r2SCAN predicts that an ordered alloy with Ni on 1 of 16 Cu sites in Cu (space group Fm-3m) (neutral Cu15Ni cell of symmetry Im-3m, in tension along [110], other stresses relaxed) has a d(Cu–Cu) (most elongated Cu–Cu bond, tensile strain ε = 0%) of 2.529 Å, a d(Cu–Cu) (most elongated Cu–Cu bond, tensile strain ε = 1%) of 2.556 Å, a d(Cu–Cu) (most elongated Cu–Cu bond, tensile strain ε = 2.5%) of 2.595 Å, a d(Cu–Cu) (most elongated Cu–Cu bond, tensile strain ε = 5%) of 2.660 Å, a d(Cu–Cu) (most elongated Cu–Cu bond, tensile strain ε = 6.2%) of 2.692 Å and a d(Cu–Cu) (most elongated Cu–Cu bond, tensile strain ε = 7.5%) of 2.724 Å.